First-principles data

hybrid DFT (HSE06) gives Pb4Sn4Se2Te3S3 in Pm (remark: doubtful: it includes the strain energy of another functional's geometry) an energy of mixing from Pb2Sn2SeTe3 and Pb2Sn2SeS3 in the R3m structure of 18.64 meV/atom.